DFT results

## gallium nitride, sulfur at the nitrogen position neighboring phosphorus at the nitrogen position, charge state +1, C1 symmetry
r2SCAN results
interatomic distance d_P–Ga from the defect P, averaged over 4 adjacent Ga atoms: 2.195 angstrom
net integrated spin magnetization: 0 μB